| Compound | Symmetry | Case | Method | Result |
|---|---|---|---|---|
| C2Ge2Si3Sn | P3m1, #156 | - | PET-OMAD-S (machine-learned potential) | Hill-averaged shear modulus G_H 56.19 GPa; Young's modulus E in the Hill approximation 143.1 GPa; stiffness matrix element C11 172.6 GPa; stiffness matrix element C12 64.64 GPa; stiffness matrix element C13 60.37 GPa; stiffness matrix element C33 239.2 GPa |
| CaCdO8S2 | Amm2, #38 | +1.2% uniaxial deformation along [100] | GGA-PBEsol | volume per atom 12 Å³/atom |